DFT results

polar orthorhombic (Pca21) ZrO2 with Zn on 3.12% of the cation sites and compensating vacancies on 1.56% of the O sites, (001) film at -2% biaxial strain, one quasi-random Zr31ZnO63 cell / r²SCAN+rVV10 (remark: not checked against measurements) / mean static dielectric constant at fixed strain 24.6 / film k value (static, out-of-plane, fixed strain) 29.5 / mean optical dielectric constant 5.02 / low-frequency dielectric constant along [100], the long axis, at constant strain 20.1 / b-axis static k value at fixed strain 24.1 / static dielectric tensor component ε33 at fixed strain, with 3 along the polar axis c 29.5
amorphous InGaZnO₄ generated with a cooling rate of 3 K/ps, Zn atom (bonded to 4 O; 2.26 Å from the defect) at interstitial H (charge +1; as a hydroxyl; nearest metals Zn at 2.3 Å, Ga at 2.4 Å, Zn at 2.4 Å, In at 2.6 Å and Zn at 2.7 Å) / LAK on r²SCAN geometries (remark: such values missed their lab check; a learned potential made the glass) / nuclear quadrupole coupling constant C_Q of ⁶⁷Zn 13.9 MHz
Cu(111) with adsorbed Al(CH₃) / rev-vdW-DF2 (remark: this method missed its lab check) / formation energy w.r.t. Al(s) + CH₄(g) + H₂(g) -0.11 eV
the gas-phase dissociative ionization e⁻ + RuMeF → RuMe + F⁺ + 2 e⁻ / B2GP-PLYP-D3(BJ)//ωB97X-D3(BJ) (remark: not checked against measurements) / 0 K thermochemical threshold energy 21.89 eV
ZrGe₂ in Cmcm, relaxed using the r2SCAN functional, c the shortest axis and b the longest / r²SCAN + Boltzmann transport with a constant mean free path (remark: this method missed its lab check; so anisotropic that a polycrystal's value can lie far from the mean) / Hall carrier density at 295 K from the absolute value of the average Hall coefficient 0.272 ×10²² cm⁻³ / Hall mobility at 295 K divided by the mean free path in nm 9.16 cm²/Vs
gaseous Mo(CO)5(PMe3), name: pentacarbonyl(trimethylphosphine)molybdenum / PBE0-D3(BJ)//ωB97X-D3(BJ) (remark: not checked against measurements) / first vertical ionization energy 7.75 eV / adiabatic IE 7.47 eV
Rh(111) (clean surface), Cl atom (in Cl2Si; bonded to Si; one of 2 alike) of reacted Si2Cl6 (split into 2 × Cl2Si (on Rh) and 2 × Cl (on Rh)), surface coverage 1.01 nm⁻² / PBEsol ΔSCF on r²SCAN+rVV10 geometries (remark: its lab check passed, but had no case like this; other products may be lower) / chlorine 2p3/2 electron binding energy below the Fermi level after calibration against a single experimental peak 198.91 eV
AlEt3 adsorbed on bare NiSi(010), in the setting Pnma, whose b is the shortest axis, intact molecule, surface coverage 0.89 nm^-2 / r²SCAN+rVV10 (remark: the thin slab distorts; the surface is metastable, as it has a lower form; at best metastable, as a reacted form is lower in r2SCAN+rVV10) / adsorbate net charge from Bader analysis 0.21 e / Φ(with adsorbate) − Φ(without adsorbate) -0.34 eV
H₂S adsorbate on chlorinated P2_1/c HfO₂(-111), 2.3 terminal and 6.9 bridging Cl nm⁻², intact molecule, surface coverage 0.76 nm^-2 / r²SCAN+rVV10 (remark: not checked against measurements) / adsorption energy, negative when adsorption is favourable -0.25 eV
MoBr2 adsorbed on Mo(321) / rev-vdW-DF2 (remark: some starts fell apart, so it may be short-lived) / q_ads (Bader) -0.78 e / Δφ on adsorption at 1.11 nm² per adsorbate 0.09 eV / highest unscaled harmonic adsorbate frequency ω_max 222 cm^-1
bare, unpassivated (0001) surface of the α polymorph of Al₂O₃, surface O atom (bonded to H and 3 Al; 0.1 Å below the adsorbate-free surface's top heavy atom) beside reacted HBr (split into Br (on Al) and H (on O)), surface coverage 0.73 nm⁻² / PBEsol ΔSCF on r²SCAN+rVV10 geometries (remark: its lab check passed, but had no case like this; other products may be lower) / O 1s XPS binding energy referred to the vacuum level of the surface before adsorption and calibrated to a single measured peak 537.92 eV / O 1s CLS relative to the substrate component 2.46 eV
interstitial H near the interface of SiO2 on 4H-SiC(1-100), 2.0 Å into the 4H-SiC from interface 1, bonded to 1 C + 1 Si at charge +1, bonded to 1 C at charge -1, Fermi level at the VBM of 4H-SiC, against H2 molecules / HISS (remark: one site in one model; not checked against measurements) / formation energy (q = +1) 0.08 eV / formation energy (q = 0) 2.32 eV / formation energy (q = -1) 4.23 eV
second transition state in the aqueous oxidation of the Si-Si bond of Si(SiH3)2F-SiH3 (a cluster model of silicon) by H2O2, 3 further explicit waters, etchant at 1 mol/L, multistep oxidation; at this point: Si-O forms, Si-Si breaks, O-O breaks and H transfer / ωB97M-V/SMD//B3LYP-D4 / Si-Si Wiberg bond order (bond to the leaving group) 0.73 / intrinsic atomic orbital (IAO) charge on the Si center 0.74 e / IAO atomic charge on the departing Si atom 0.27 e
N adatom overlayer on Al/Ir-terminated IrAl(110), in-plane cell area 1.02 nm² / RPBE//rev-vdW-DF2 (remark: not checked against measurements) / mean energy of formation per adsorbate from N₂(g) at 1.0 per nm² 0.61 eV / mean energy of formation per adsorbate from N₂(g) at 3.9 per nm² 0.66 eV
alpha-quartz SiO2 in P3221, interstitial Pt, net spin 1 μB at charge -1 and 0 μB at charge -2, in a metastable form at charge -1 / DFT-r2SCAN (remark: one charge is never the lowest (negative U); such energies were too low in their lab check) / vertical photoluminescence energy for electron capture at charge -1 2.01 eV / vertical photoionisation energy for electron release from charge state -2 3.95 eV / vertical emission energy for radiative hole capture at charge state -2 2.65 eV / vertical photoionisation energy for hole release from charge state -1 4.60 eV
free-standing (011) slab of monoclinic (P21/c) ZrO₂ with 3 cation layers, pristine surface / HSE06 on r²SCAN+rVV10 geometries (remark: this method missed its lab check; the k-mesh can miss a band edge) / bulk-referenced ionization potential on the side with the higher vacuum level 7.80 eV / ionization energy from the bulk VBM at the surface with the lower vacuum level 7.10 eV
gas-phase dissociative ionization e⁻ + TaCl3(OiPr) → TaCl2(OiPr)⁺ + Cl + 2 e⁻ / ωB97M-V//ωB97X-D3(BJ) (remark: not checked against measurements) / 0 K thermochemical threshold energy 11.05 eV
gaseous Rh(OH), name: hydroxorhodium / B2GP-PLYP-D3(BJ)//ωB97X-D3(BJ) (remark: not checked against measurements; a ground state's spin is unsure) / adiabatic IE 8.39 eV / adiabatic electron affinity Eea 0.96 eV
atomic H adlayer on Si-terminated tetragonal WSi₂(112), in-plane cell area 1.24 nm² / rev-vdW-DF2 (remark: not checked against measurements; lies above a mixture of thinner and denser layers in rev-vdW-DF2) / mean energy of formation per adsorbate from H₂(g) at 14.5 per nm² -0.20 eV
fluorinated bixbyite In2O3(111), with 3.4 F per nm², reaction In* + 3 F* + 2 SiBr4(g) → In vacancy + InFBr2(g) + 2 SiFBr3(g) at a top In atom (originally bonded to 3 O and 3 F), 1.78 nm² cell / RPBE//r²SCAN+rVV10 (remark: r2SCAN+rVV10 missed its lab check on which materials etch) / energy of the overall reaction per atom removed 1.37 eV
gaseous MgCl(NMe2), name: chloro(dimethylamido)magnesium / ωB97M-V//ωB97X-D3(BJ) / cation relaxation energy (E_relaxed − E_neutral geometry) -0.23 eV / anion relaxation energy (E_relaxed − E_neutral geometry) -0.56 eV
the hcp Ru(0001) / C49 HfSi2(001) junction, listed from the bottom up, matched at 17:4 surface cells, strained by up to 1.8%, each crystal's close-packed rows turned from the last one's by 11° / DFT-r2SCAN (remark: an idealized interface) / interlayer spacing between the lower Ru and the upper HfSi₂ 2.06 angstrom / shortest Ru-Si distance between the lower Ru and the upper HfSi₂ 2.31 angstrom / shortest Ru-Hf distance between the lower Ru and the upper HfSi₂ 2.50 angstrom
amorphous MoO₃ with 4.1 OH/nm² (model of the native oxide on Mo), tricarbonyl(trimethylenemethane)ruthenium adsorbed, A = 1.46 nm² per cell / HSE06-D3(BJ)//r²SCAN+rVV10 (remark: not checked against measurements; one patch of a glass that a learned potential made) / adsorption energy for molecular (undissociated) adsorption, negative if favorable -0.72 eV
the gas-phase ion-pair formation e⁻ + SeH(CF3) → SeH⁻ + CF3⁺ + e⁻ / B2GP-PLYP-D3(BJ)//ωB97X-D3(BJ) (remark: not checked against measurements) / 0 K thermochemical threshold energy 9.63 eV
Al₃Ta(110) slab with one Ru atom substituted at the Ta site 1.3 Å below its Al-terminated surface / BEEF-vdW on rescaled rev-vdW-DF2 geometries (remark: the same calculation in rev-vdW-DF2 missed its lab check on pure metals) / E_f(Ru_Ta) with respect to solid Ru and Ta 0.01 eV / segregation energy relative to the equivalent site 4.0 Å below the surface (negative if this site is favored) 0.08 eV
amorphous Si₃N₄ surface with 4.3 NH₂ nm⁻² and 4.3 NH nm⁻², inhibitor layer of iodoethane (bound by EtI + H* → C2H5* + HI), 1.16 nm² periodic slab, molecular surface concentration 0.9 nm⁻² / r²SCAN+rVV10 (remark: one patch of a glass that a learned potential made; the slab has a lower form; this layer may not form) / fraction of surface area covered by the molecules' vdW spheres 0.15 / largest pinhole diameter 10.5 angstrom / mean vertical distance from the surface to the molecules' topmost atoms 1.8 angstrom
electron-attachment-induced cleavage of vapor-phase AsO₂Br into neutral AsOBr and the atomic oxygen anion / B2GP-PLYP-D3(BJ)//ωB97X-D3(BJ) (remark: not checked against measurements) / 0 K thermochemical threshold energy 1.45 eV
Rh at an W site in a-W₆₄B₂₀N₁₆, mean of the per-site values / PBEsol on r²SCAN geometries (remark: not checked against measurements; a learned potential made the glass) / E_sub with μ_Rh and μ_W set to the bulk elements -0.19 eV
amorphous In-Ga-Zn oxide (In:Ga:Zn = 2:1:1), O atom (bonded to 3 In and 1 Zn at 1.96 to 2.31 Å), defect-free, quenched sample 6 / DFT-r2SCAN (remark: such values missed their lab check; a learned potential made the glass) / ¹⁷O quadrupole coupling constant (C_Q) 0.88 MHz / electric field gradient asymmetry parameter 0.49
ordered In₀.₁₂₅Al₀.₈₇₅N in Cm, O interstitial defect (Oᵢ), atomically ordered alloy / DD-RSH-CAM (remark: a lower state may be missing; a charge may not be stable; this method missed its lab check) / max. stable charge state q 2 e
C in place of one Ti atom 1.0 Å below the Si-terminated C49-TiSi2(021) surface, axes a < c < b, C relaxes off the site / rev-vdW-DF2 (remark: the real surface would probably be partly covered by its own adatoms; metastable, as a structure with a displaced host atom lies lower) / height of the carbon atom over the uppermost atoms of the pristine surface 0.31 angstrom / C off-centering distance 2.21 angstrom / r(C–nearest Si) 1.78 angstrom / r(C–nearest Ti) 2.05 angstrom / Bader effective charge of C -2.06 e / maximum displacement of the host atoms 0.66 angstrom
gas-phase dissociative electron attachment e⁻ + BF3(NHMe2) → BF2(NHMe2) + F⁻ / r²SCAN-D4//ωB97X-D3(BJ) (remark: not checked against measurements) / 0 K thermochemical threshold energy 3.90 eV